We ran r2SCAN on a two-dimensional (2D) nanosheet of Mo$_3$SeS$_2$Te$_3$ (remark: doubtful) and found that its E$_{vac}$ − E$_{VBM}$ is 4.68 eV.

When the (001) surface of CoNiAl$_2$ (P2$_1$) (slab thickness = 18.3 Å) is calculated with vdW-DF2 (remark: doubtful: it includes the strain energy of another functional's geometry), the surface energy per unit area is 2.00 J/m^2.

We ran LDA on Ag substituting for Ru in RuB2 (Pmmn) (1 in 16) and found that its density of states within about 0.4 eV of the Fermi energy is 0.280 states/eV per atom.

When the (11$\bar{2}$0) surface of ordered Ga$_{0.2}$Al$_{0.8}$Sb (R3m) (slab thickness = 6.6 Å) is calculated with LDA (remark: doubtful: it includes the strain energy of another functional's geometry), the surface energy per unit area is 0.74 J/m^2.

When a sheet of W3MoS8 (Cm) (1 layer) is calculated with PBE+D3(BJ), the average nearest-neighbor distance is 2.408 angstrom, the thickness d from the bottommost to the topmost atom is 3.148 angstrom, the unit-cell edge length a is 5.470 angstrom and the cell parameter along the b axis is 6.315 angstrom.

We ran PET-MAD-S 1.6 (machine-learned potential) on AuCuSn2 (P-3m1) and found that its C$_{44}$ is 31.14 GPa.

We ran r2SCAN on the (11$\bar{2}$0) surface of wurtzite cadmium sulfide (P6$_3$mc) (slab thickness = 10.3 Å) and found that its electron affinity χ is 4.10 eV. As measured, CdS (P63mc) has an electron affinity of 4.5 eV (n-type).

We ran PBE0@PBE on the (110) surface of HfS2 (I-42d) (5.8 Å film) (remark: doubtful: the cells may differ in a second way, such as a distortion that only some of them made, so their differences needn't come from the stated change) and found that its E$_{vac}$ − E$_{VBM}$ is 7.50 eV.

When a two-dimensional (2D) nanosheet of MoSSe (P6$_3$mc) (3 monolayers) is calculated with LDA, the calculated minimum direct band gap is 0.421 eV.

When a two-dimensional (2D) nanosheet of tungsten disulfide (Pmn2$_1$) (1 monolayer) is calculated with PBE+D3(BJ), the average nearest-neighbor distance is 2.420 angstrom, the thickness d from the bottommost to the topmost atom is 3.495 angstrom, the unit-cell edge length a is 3.166 angstrom and the cell parameter along the b axis is 5.680 angstrom.

When PbMg$_2$IBr$_5$ (Pm) is calculated with PET-OMat-S+D3(BJ) (machine-learned potential), the G$_H$ is 9.39 GPa, the Young's modulus E in the Hill approximation is 23.91 GPa, the frequency of the highest optical mode at Γ in the computed cell is 302.7 1/cm, the mixing enthalpy with respect to R3m PbMg$_2$I$_6$ and R3m PbMg$_2$Br$_6$ is 11.09 meV atom⁻¹ and the Voigt-Reuss-Hill Poisson ratio ν$_{VRH}$ is 0.273.

We ran SCAN on a (010) slab of zirconium monosilicide (approximately 10 Å thick, with Pt on the outermost Zr sites) and found that its density of states within about 0.2 eV of the Fermi energy is 0.433 states/eV per atom.

We ran PET-MAD-S 1.6 (machine-learned potential) on tantalum at the titanium position (Ta$_\text{Ti}$) in 1T-titanium disulfide (1 of 9 replaced) (remark: doubtful: it includes the strain energy of another functional's geometry) and found that its ΔE$_{sub}$ is 0.65 eV.

We ran PET-OMat-S+D3(BJ) (machine-learned potential) on a sheet of Pt3SSe5 (P31m) (3 layers) and found that its energy of cleavage is 0.73 J/m^2.

We ran LDA on Cd3Ga2SnO8 (Cm) and found that its unit-cell edge length a is 18.00 angstrom, its cell parameter along the b axis is 3.316 angstrom, its length of lattice vector c is 5.892 angstrom, its density ρ is 6.885 g/cm^3, its average nearest-neighbor distance is 2.007 angstrom and its lattice angle β of the conventional cell is 97.10 °.

We ran LDA on the (010) surface of TiVO4 (Cmmm) (6.4 Å film) and found that its net spin moment is 0.17 μ_B/atom.

We ran rev-vdW-DF2 on the (110) surface of zinc-blende ZnSe (F-43m) (13.9 Å film) and found that its E$_{vac}$ − E$_{VBM}$ is 5.79 eV. When it is measured, the ionisation energy is 6.82 eV ((110) face, photothreshold).

We ran PBEsol on Cs$_6$OBr$_4$ (R$\bar{3}$c) and found that its cell volume per atom is 41.4 Å^3/atom.

When the (10$\bar{1}$0) surface of titanium nitride (P6$_3$/mmc) (slab thickness = 7.6 Å) is calculated with PBE, the calculated bandgap energy is 0.00 eV. When bulk TiN (rock-salt (B1), Fm-3m) is measured, the band gap is 0 eV (a metal, no gap).

When the (001) surface of tetragonal tungsten disilicide (I4/mmm) (slab thickness = 15.6 Å) is calculated with PW91, the calculated bandgap energy is 0.00 eV. In experiments on WSi2 (hexagonal, P6222), the band gap is 0.4 eV (film, thermal gap from intrinsic region above 800 K, metastable phase, sheet resistivity vs temperature).

When WSiC2 (R3m) is calculated with PET-OMAD-S (machine-learned potential), the C$_{44}$ is 58.15 GPa, the Voigt-Reuss-Hill Poisson ratio ν$_{VRH}$ is 0.339, the v$_L$ (polycrystal) is 6.310 km s⁻¹, the polycrystalline transverse sound velocity is 3.116 km s⁻¹ and the Debye characteristic temperature from elastic data is 461.6 K.

When the (110) surface of zinc-blende hafnium carbide (slab thickness = 14.3 Å) is calculated with HSE06, the calculated minimum direct band gap is 1.083 eV.

We ran GFN1-xTB (tight binding) on ordered In$_6$P$_3$As$_{1.5}$Sb$_{0.5}$Bi (P1) and found that its cell volume per atom is 29.7 Å^3/atom.

When Sb substituting for Ge in a sheet of GeCrTe3 (1 in 6) is calculated with LAK (remark: doubtful), the E$_{vac}$ − E$_{VBM}$ is 5.07 eV.